Calculated properties

| crystal | space group | theory | result |
|---|---|---|---|
| CsScO(CN2) | P4/nmm | r²SCAN+rVV10 | volumetric mass density 3.31 g/cm³; energy of cohesion 5.69 eV atom⁻¹ |
| Au2TlSn2 | I4/mmm | r²SCAN+rVV10 | V/N 26 Å³ per atom |
| W9Tc11Zn3Si37 | P4mm | r²SCAN, harmonic | min ω_opt(Γ) (r2SCAN, < 0 if imaginary) 39 1/cm; highest optical phonon frequency at the Gamma point calculated with r2SCAN without LO/TO splitting 454 1/cm; min. cell-doubling phonon freq. (r2SCAN, imaginary as negative) 20 1/cm; wavenumber of the largest imaginary mode at the r²SCAN level (written as negative, 0 if absent) 0 1/cm; upper limit of the r2SCAN phonon spectrum 457 1/cm; mean vibrational frequency from the r²SCAN functional 274 1/cm |
| FeNiAl2(111) surface | P4/mmm | r2SCAN | surface energy per unit area 2.1 J/m² |